band alignment in DD-RSH-CAM (as a correction to r2SCAN) run on ZnIn2Se4 (I-4), (100) surface, against: water finished: conduction-band margin for HER at pH 7 from DD-RSH-CAM = -0.78 eV, VBM depth below the O₂/H₂O level at pH 7 (DD-RSH-CAM) = 1.95 eV, lower of the DD-RSH-CAM driving forces for HER and OER at pH 7 = -0.78 eV